Relaxed structures from a DFT study of the reaction GaCH3(g) + NH2* → NH(GaH(CH3))* (insertion in a surface bond) at a surface In atom on otherwise H-covered InN(0001)

They can include metastable forms and reference structures, such as a clean host or a free molecule. Learned potentials proposed many of the starting structures, and made any amorphous part.

A slab (B3CF9GaH22In48N49), relaxed in r2SCAN+rVV10 with the first 45 atoms held:
133
Lattice="12.2549 0 0 -6.1275 10.6131 0 0 0 30" pbc="T T F"
F 3.507 1.156 6
F 9.5 2.459 6
F -0.753 3.46 6
F -2.62 4.693 6
F 3.373 5.997 6
F 5.375 6.998 6
F 3.507 8.231 6
F -2.754 9.535 6
F -0.753 10.536 6
B 4.085 0 6.457
B -2.042 3.538 6.457
B 4.085 7.075 6.457
H 10.213 0 6.987
H 1.021 1.769 6.987
H 7.149 1.769 6.987
H 4.085 3.538 6.987
H 1.021 5.307 6.987
H 7.149 5.307 6.987
H -2.043 7.075 6.987
H -5.106 8.844 6.987
H 1.021 8.844 6.987
N 4.085 0 7.997
N 10.213 0 7.997
N 1.021 1.769 7.997
N 7.149 1.769 7.997
N -2.042 3.538 7.997
N 4.085 3.538 7.997
N 1.021 5.307 7.997
N 7.149 5.307 7.997
N -2.043 7.075 7.997
N 4.085 7.075 7.997
N -5.106 8.844 7.997
N 1.021 8.844 7.997
In 2.042 0 8.685
In 8.17 0 8.685
In -1.021 1.769 8.685
In 5.106 1.769 8.685
In 2.042 3.538 8.685
In 8.17 3.538 8.685
In -1.021 5.307 8.685
In 5.106 5.307 8.685
In -4.085 7.075 8.685
In 2.042 7.075 8.685
In -1.021 8.844 8.685
In 5.106 8.844 8.685
N 2.028 -0.001 10.841
N 8.169 0 10.838
N 5.107 1.78 10.848
N 2.042 3.536 10.83
N -4.087 7.08 10.828
N -1.018 8.836 10.847
N 5.114 8.844 10.849
N -1.014 1.771 10.851
N 8.171 3.539 10.854
N -1.021 5.307 10.852
N 5.109 5.304 10.853
N 2.04 7.073 10.853
In 4.076 0 11.52
In 10.222 0 11.53
In 7.145 1.773 11.544
In 1.021 5.301 11.544
In 7.153 5.313 11.542
In -2.049 7.072 11.544
In 1.019 8.84 11.546
In 1.028 1.768 11.554
In -2.039 3.537 11.562
In 4.078 3.543 11.552
In 4.088 7.077 11.553
In -5.102 8.844 11.557
N 4.065 0 13.69
N 1.038 1.771 13.709
N 7.14 1.771 13.714
N 4.064 3.544 13.714
N 1.022 5.293 13.704
N 7.16 5.32 13.698
N -2.063 7.073 13.698
N -5.095 8.838 13.713
N 1.018 8.843 13.715
N 4.101 10.611 13.686
N -2.036 3.536 13.77
N 4.091 7.075 13.754
In 8.194 0.003 14.352
In -0.988 1.735 14.396
In 5.079 1.768 14.37
In 8.142 3.552 14.378
In -1.006 5.347 14.397
In 5.133 5.279 14.393
In 2.022 7.058 14.375
In -1.047 8.842 14.362
In 5.133 8.868 14.403
In -4.096 10.611 14.427
In 2.03 3.536 14.455
In 8.167 7.078 14.457
N 8.206 0.006 16.514
N -1.044 8.824 16.525
N -0.995 1.722 16.585
N 5.078 1.78 16.557
N 2.014 3.549 16.61
N 8.149 3.542 16.603
N -1.008 5.347 16.585
N 5.154 5.286 16.592
N 2.011 7.065 16.596
N 8.171 7.069 16.593
N 5.121 8.883 16.588
N -4.113 10.605 16.584
In -2.013 3.53 16.899
In 4.097 7.077 16.948
In 7.128 1.745 17.115
In 1 8.873 17.086
In -2.065 10.601 17.164
In 4.061 3.553 17.329
In 10.207 -0.001 17.403
In 1.043 1.761 17.413
In 1.013 5.288 17.439
In 7.172 5.338 17.437
In -2.065 7.084 17.383
In -5.09 8.831 17.402
H 0.866 9.262 19.035
H 10.031 0.009 19.14
H 6.952 1.233 19.053
H -1.971 7.234 19.127
H -5.085 8.85 19.147
H 1.007 1.719 19.159
H 7.237 5.269 19.176
H 0.942 5.411 19.174
N -1.666 10.47 19.362
H -2.054 9.58 19.676
H 3.926 0.573 19.848
Ga 0.231 10.538 19.882
C 0.621 10.536 21.788
H 1.697 10.567 21.952
H 0.22 9.633 22.249
H 6.295 0.793 22.265

A slab (B3CF9GaH22In48N49, net moment 1 μB), relaxed in r2SCAN+rVV10 with the first 45 atoms held:
133
Lattice="12.2549 0 0 -6.1275 10.6131 0 0 0 30" pbc="T T F"
F 3.507 1.156 6
F 9.5 2.459 6
F -0.753 3.46 6
F -2.62 4.693 6
F 3.373 5.997 6
F 5.375 6.998 6
F 3.507 8.231 6
F -2.754 9.535 6
F -0.753 10.536 6
B 4.085 0 6.457
B -2.042 3.538 6.457
B 4.085 7.075 6.457
H 10.213 0 6.987
H 1.021 1.769 6.987
H 7.149 1.769 6.987
H 4.085 3.538 6.987
H 1.021 5.307 6.987
H 7.149 5.307 6.987
H -2.043 7.075 6.987
H -5.106 8.844 6.987
H 1.021 8.844 6.987
N 4.085 0 7.997
N 10.213 0 7.997
N 1.021 1.769 7.997
N 7.149 1.769 7.997
N -2.042 3.538 7.997
N 4.085 3.538 7.997
N 1.021 5.307 7.997
N 7.149 5.307 7.997
N -2.043 7.075 7.997
N 4.085 7.075 7.997
N -5.106 8.844 7.997
N 1.021 8.844 7.997
In 2.042 0 8.685
In 8.17 0 8.685
In -1.021 1.769 8.685
In 5.106 1.769 8.685
In 2.042 3.538 8.685
In 8.17 3.538 8.685
In -1.021 5.307 8.685
In 5.106 5.307 8.685
In -4.085 7.075 8.685
In 2.042 7.075 8.685
In -1.021 8.844 8.685
In 5.106 8.844 8.685
N 2.029 0 10.842
N 8.169 0.001 10.839
N 5.107 1.78 10.847
N 2.041 3.537 10.83
N -4.086 7.078 10.828
N -1.019 8.836 10.847
N -1.013 1.772 10.851
N 8.171 3.54 10.855
N -1.02 5.308 10.852
N 5.109 5.306 10.853
N 2.042 7.073 10.855
N 5.114 8.844 10.85
In 4.077 0.001 11.521
In 10.222 0.001 11.528
In 7.145 1.774 11.544
In 4.078 3.543 11.546
In 1.021 5.301 11.544
In 7.152 5.313 11.543
In -2.049 7.072 11.544
In 1.019 8.841 11.544
In 1.028 1.769 11.554
In -2.038 3.537 11.56
In 4.089 7.077 11.556
In -5.1 8.844 11.555
N 4.066 -0.001 13.69
N 10.229 -0.001 13.684
N 1.037 1.772 13.709
N 7.14 1.77 13.714
N 4.063 3.542 13.704
N 1.022 5.291 13.704
N 7.156 5.319 13.702
N -2.064 7.071 13.698
N -5.093 8.837 13.711
N 1.016 8.842 13.715
N -2.035 3.536 13.768
N 4.091 7.075 13.762
In 8.195 0.001 14.351
In -0.989 1.737 14.397
In 5.078 1.771 14.366
In 8.145 3.551 14.377
In -1.005 5.346 14.398
In 5.128 5.27 14.391
In 2.017 7.058 14.372
In -1.048 8.84 14.362
In 5.136 8.873 14.397
In -4.096 10.611 14.425
In 2.034 3.535 14.455
In 8.166 7.076 14.457
N 8.209 0.003 16.512
N 5.083 1.782 16.542
N -1.043 8.825 16.525
N -0.995 1.726 16.586
N 2.019 3.549 16.599
N 8.147 3.543 16.601
N -1.005 5.348 16.588
N 5.143 5.281 16.582
N 2.014 7.065 16.595
N 8.169 7.07 16.594
N 5.128 8.886 16.586
N -4.109 10.611 16.581
In -2.016 3.533 16.908
In 4.104 7.078 16.912
In 7.128 1.742 17.107
In 1.001 8.872 17.089
In -2.061 10.608 17.157
In 10.21 0 17.402
In 1.046 1.769 17.41
In 4.059 3.542 17.393
In 1.019 5.281 17.435
In 7.161 5.338 17.431
In -2.065 7.085 17.385
In -5.084 8.837 17.403
H 6.945 1.254 19.043
H 0.854 9.279 19.034
H -1.974 7.243 19.128
H -5.077 8.86 19.148
H 3.908 10.603 19.139
H 1.014 1.728 19.155
H 7.201 5.254 19.169
H 0.965 5.409 19.171
N -1.673 10.501 19.359
H -2.077 9.625 19.69
H 3.93 0.626 19.826
Ga 0.223 10.561 19.878
C 0.624 10.566 21.781
H 1.702 10.597 21.939
H 0.225 9.665 22.248
H 6.301 0.825 22.256

A slab (B3CF9GaH22In48N49), relaxed in r2SCAN+rVV10 with the first 45 atoms held:
133
Lattice="12.2549 0 0 -6.1275 10.6131 0 0 0 30" pbc="T T F"
F 3.507 1.156 6
F 9.5 2.459 6
F -0.753 3.46 6
F -2.62 4.693 6
F 3.373 5.997 6
F 5.375 6.998 6
F 3.507 8.231 6
F -2.754 9.535 6
F -0.753 10.536 6
B 4.085 0 6.457
B -2.042 3.538 6.457
B 4.085 7.075 6.457
H 10.213 0 6.987
H 1.021 1.769 6.987
H 7.149 1.769 6.987
H 4.085 3.538 6.987
H 1.021 5.307 6.987
H 7.149 5.307 6.987
H -2.043 7.075 6.987
H -5.106 8.844 6.987
H 1.021 8.844 6.987
N 4.085 0 7.997
N 10.213 0 7.997
N 1.021 1.769 7.997
N 7.149 1.769 7.997
N -2.042 3.538 7.997
N 4.085 3.538 7.997
N 1.021 5.307 7.997
N 7.149 5.307 7.997
N -2.043 7.075 7.997
N 4.085 7.075 7.997
N -5.106 8.844 7.997
N 1.021 8.844 7.997
In 2.042 0 8.685
In 8.17 0 8.685
In -1.021 1.769 8.685
In 5.106 1.769 8.685
In 2.042 3.538 8.685
In 8.17 3.538 8.685
In -1.021 5.307 8.685
In 5.106 5.307 8.685
In -4.085 7.075 8.685
In 2.042 7.075 8.685
In -1.021 8.844 8.685
In 5.106 8.844 8.685
N -1.018 1.763 10.849
N 2.04 3.538 10.831
N -1.019 5.312 10.85
N -4.084 7.077 10.831
N 2.037 7.077 10.849
N -4.09 10.611 10.85
N 2.044 10.612 10.831
N 5.108 1.77 10.859
N 8.168 3.537 10.862
N 5.108 5.306 10.859
N -1.019 8.838 10.85
N 5.108 8.851 10.85
In 10.21 0.001 11.545
In 1.022 1.768 11.54
In 7.152 1.76 11.546
In -2.031 3.537 11.546
In 4.077 3.538 11.541
In 1.022 5.307 11.54
In 7.152 5.315 11.546
In -2.044 7.074 11.544
In 4.08 7.084 11.546
In 1.022 8.847 11.543
In 7.148 8.842 11.543
In -2.047 10.604 11.546
N 10.205 0.001 13.707
N 7.158 1.748 13.725
N 1.024 1.772 13.699
N 4.062 3.538 13.715
N 1.025 5.306 13.699
N 7.158 5.328 13.724
N -2.05 7.075 13.706
N 4.077 7.094 13.749
N 7.152 8.836 13.704
N 1.026 8.853 13.704
N -2.017 3.538 13.752
N -2.051 10.596 13.75
In 5.104 1.776 14.342
In 8.167 3.538 14.329
In 5.104 5.3 14.342
In 2.005 -0.001 14.392
In -0.999 1.733 14.398
In 2.014 3.538 14.418
In -0.999 5.342 14.398
In -4.072 7.099 14.433
In 2.006 7.078 14.395
In -1 8.81 14.396
In 5.126 8.878 14.397
In 2.057 10.59 14.434
N -0.984 1.725 16.591
N 5.097 1.766 16.572
N 2.006 3.537 16.573
N 8.176 3.537 16.558
N -0.986 5.346 16.589
N 5.098 5.306 16.572
N -4.073 7.093 16.607
N 1.991 7.089 16.583
N -1.001 8.79 16.585
N 5.125 8.893 16.585
N -4.137 10.6 16.579
N 2.055 10.594 16.608
In -1.988 3.536 16.933
In 4.06 7.122 16.947
In -2.068 10.563 16.935
In 7.157 1.75 17.136
In 7.157 5.324 17.135
In 4.04 3.537 17.164
In 10.211 0.007 17.431
In 1.039 1.769 17.41
In 1.037 5.305 17.409
In -2.044 7.065 17.43
In 7.141 8.837 17.427
In 1.015 8.851 17.429
H 6.925 2.252 19.089
H 6.922 4.817 19.093
H 10.203 0.042 19.173
H 1.163 1.788 19.155
H 1.155 5.289 19.155
H -2.056 7.031 19.172
H 7.135 8.817 19.17
H 0.998 8.886 19.171
N 4.398 3.532 19.38
H 3.919 2.726 19.778
H 3.915 4.332 19.784
Ga 6.295 3.534 19.926
C 6.619 3.524 21.847
H 7.688 3.559 22.052
H 6.208 2.618 22.293
H 6.147 4.39 22.313
